According to rev-vdW-DF2, Al_Nb in NbSi2(10-12) (Si-terminated, site depth 4.1 Å) (remark: this method missed its lab check on pure metals) has a substitution energy (Al taken from solid Al, Nb returned to solid Nb) of 3.04 eV. At the rev-vdW-DF2 level, a single gallium solute atom on a substitutional site 4.4 Å below the (110) surface of molybdenum (remark: this method missed its lab check on pure metals) shows a substitution energy (Ga taken from gaseous GaH3 minus 3/2 H2, Mo returned to solid Mo) of -1.57 eV.